Simulation summary

Task: estimate the the study of doping limits (r2SCAN, against HSE06's band edges) result for ZnAlAsS (Pmn21).
Answer: EF − EV at the p-type doping limit 0.31 eV, n-type doping limit (E_CBM − EF) 0.80 eV and larger of the n-type and p-type doping limits 0.80 eV

Q: What does the study of doping limits (r2SCAN, against HSE06's band edges) give for CuCdAlS3 (C222)?
A: The EF − EV at the p-type doping limit is 0.33 eV, the n-type doping limit (E_CBM − EF) is 0.69 eV and the lesser of the p-type doping limit above EV and the n-type doping limit below EC is 0.33 eV.

Task: estimate the the study of doping limits (r2SCAN+rVV10, against HSE06's band edges) result for AlGeTe3 (P-31m).
Answer: EF − EV at the p-type doping limit 0.17 eV

Task: estimate the the study of doping limits (r2SCAN, against HSE06's band edges) result for AlAsO4 (I-4).
Answer: EF − EV at the p-type doping limit 1.58 eV

Q: What does the study of doping limits (r2SCAN, against HSE06's band edges) give for YScO2(O2) (Cm)?
A: The EF − EV at the p-type doping limit is 0.22 eV.

Task: estimate the the study of doping limits (r2SCAN, against HSE06's band edges) result for Zn3Al2S6 (C2).
Answer: EF − EV at the p-type doping limit 1.21 eV and n-type doping limit (E_CBM − EF) 1.00 eV

Task: estimate the the study of doping limits (r2SCAN+rVV10, against HSE06's band edges) result for ZnBe2S3 (Cmc21).
Answer: EF − EV at the p-type doping limit -0.53 eV and n-type doping limit (E_CBM − EF) 1.33 eV

Task: estimate the the study of doping limits (r2SCAN+rVV10, against HSE06's band edges) result for chalcopyrite-type zinc germanium phosphide.
Answer: EF − EV at the p-type doping limit -0.16 eV and n-type doping limit (E_CBM − EF) 0.24 eV

Q: What does the study of doping limits (r2SCAN+rVV10, against HSE06's band edges) give for InAsS (Pnma)?
A: The EF − EV at the p-type doping limit is 0.14 eV.

Task: estimate the the study of doping limits (r2SCAN+rVV10, against HSE06's band edges) result for YMoB4 (Pbam).
Answer: EF − EV at the p-type doping limit -1.36 eV and lesser of the p-type doping limit above EV and the n-type doping limit below EC -1.36 eV

Task: estimate the the study of doping limits (r2SCAN+rVV10, against HSE06's band edges) result for SrLaTa2O3N3 (Pc).
Answer: EF − EV at the p-type doping limit 1.58 eV and n-type doping limit (E_CBM − EF) -0.01 eV

Task: estimate the the study of doping limits (r2SCAN, against HSE06's band edges) result for LuInO3 (P63cm).
Answer: EF − EV at the p-type doping limit 0.94 eV and n-type doping limit (E_CBM − EF) -1.04 eV

Q: What does the study of doping limits (r2SCAN+rVV10, against HSE06's band edges) give for SrGe2P2 (P42mc)?
A: The EF − EV at the p-type doping limit is 0.15 eV and the n-type doping limit (E_CBM − EF) is 0.17 eV.

Q: What does the study of doping limits (r2SCAN, against HSE06's band edges) give for BiScO4 (P2/c)?
A: The EF − EV at the p-type doping limit is 1.63 eV and the n-type doping limit (E_CBM − EF) is 0.03 eV.

Q: What does the study of doping limits (r2SCAN, against HSE06's band edges) give for Zr3TiO8 (P-1)?
A: The EF − EV at the p-type doping limit is 1.27 eV and the n-type doping limit (E_CBM − EF) is 0.05 eV.

Q: What does the study of doping limits (r2SCAN+rVV10, against HSE06's band edges) give for K2Se2 (P-62m)?
A: The EF − EV at the p-type doping limit is -0.38 eV.